{"formula": "Cr₅MnSi₂", "sg": "#115", "xc": "vdW-DF3-opt2", "D(E) averaged from about 0.4 eV below to about 0.4 eV above E_F [states/eV per atom]": 0.765}
{"formula": "Y₂Pt₃AlSi₄", "sg": "#115", "case": "lutetium replacing yttrium, 1 out of 8", "xc": "HLE17", "D(E) averaged from about 0.4 eV below to about 0.4 eV above E_F [states/eV per atom]": 0.286}
{"formula": "Ta₃TiC₄", "sg": "#139", "xc": "mBEEF", "D(E) averaged from about 0.4 eV below to about 0.4 eV above E_F [states/eV per atom]": 0.307}
{"formula": "ordered Ta₀.₈₁₂₅Nb₀.₁₈₇₅", "sg": "#38", "xc": "r²SCAN+SOC", "D(E) averaged from about 0.4 eV below to about 0.4 eV above E_F [states/eV per atom]": 1.290}
{"formula": "Fe₅Pt₂Ni₅", "sg": "#12", "xc": "r²SCAN", "D(E) averaged from about 0.4 eV below to about 0.4 eV above E_F [states/eV per atom]": 0.655, "spin polarization around the Fermi energy [%]": -57.41, "maximum spin magnetic moment on a single atom [μB]": 3.077}
{"formula": "Al₄Ta₂C₅", "sg": "#12", "xc": "mBEEF", "D(E) averaged from about 0.4 eV below to about 0.4 eV above E_F [states/eV per atom]": 0.136}
{"formula": "Mg₄IrZn", "sg": "#87", "case": "rhodium replacing iridium, 1 out of 10", "xc": "optB88-vdW", "D(E) averaged from about 0.4 eV below to about 0.4 eV above E_F [states/eV per atom]": 0.422}
{"formula": "TiAu₂", "sg": "#139", "case": "hafnium replacing titanium, 1 out of 9", "xc": "r²SCAN", "D(E) averaged from about 0.4 eV below to about 0.4 eV above E_F [states/eV per atom]": 0.487, "spin polarization around the Fermi energy [%]": 42.40, "total spin moment m_s of the cell [μB]": 4.761, "maximum spin magnetic moment on a single atom [μB]": 0.589}